Calculated properties

We ran r2SCAN+rVV10 on an N atom (in C2H7NSSb; bonded to 2 C and Sb; accepting an H bond from O) of the adsorbed product of the step O-Sb(NMe2)2* + H2S → O-Sb(NMe2)(SH)* + HNMe2 (earlier: Sb(NMe2)3 binds at O-H and loses NMe2 as HNMe2) on SiO2(101) (α-cristobalite, single SiOH: 4.9 nm⁻²) (coverage 0.61 per nm²) (remark: the product may have lower forms) and found that its d(N–C) is 1.47 Å, its d(N–Sb) is 2.07 Å, its accepted H-bond length (H···acceptor, O donor) is 1.76 Å and its vertical position with respect to the top non-H surface atom prior to adsorption is 1.9 Å.
We ran r2SCAN+rVV10 on an N atom (in C6H18N3Zr; bonded to 2 C and Zr; one of 3 alike) of the adsorbed product of the step O-H* + Zr(NMe2)4 → O-Zr(NMe2)3* + HNMe2 on Ge(100)(2×1) with 0.5 ML OH and 0.5 ML H paired on each dimer, with OH confined to one side of the row (coverage 0.78 per nm²) (remark: the product may have lower forms) and found that its d(N–C) is 1.45 Å, its d(N–Zr) is 2.04 Å and its vertical position with respect to the top non-H surface atom prior to adsorption is 3.2 Å.
We ran r2SCAN+rVV10 on an N atom (bonded to C and W) of intact adsorbed W(NtBu)2(NMe2)2 on clean NiSi(010) (Pnma setting, b the shortest axis) (coverage 0.44 per nm²) (remark: the thin slab distorts; the surface is metastable, as it has a lower form; partly dissociated, with a bond stretched by over 18%) and found that its d(N–C) is 1.45 Å, its d(N–W) is 1.75 Å and its vertical position with respect to the top non-H surface atom prior to adsorption is 3.4 Å.
When an N atom (bonded to 2 C and Zr, and to Zr of the surface; one of 2 alike) of intact adsorbed Zr(NMe2)4 on bare monoclinic ZrO2(-111) (coverage 0.75 per nm²) is calculated with r2SCAN+rVV10 (remark: at best metastable, as a reacted form is lower), the d(N–C) is 1.46 Å, the d(N–Zr) is 2.25 Å, the N(adsorbate)-Zr(surface) bond distance is 2.31 Å and the vertical position with respect to the top non-H surface atom prior to adsorption is 1.4 Å.